Computed values

compound	symmetry	system	functional	net spin moment of the cell [μB]	largest spin moment on one atom [μB]
ScAlO$_3$ (scandium aluminate)	R3	Zr replacing Sc (site 2 of 2), 1 in 8	RPBE	0.999	0.283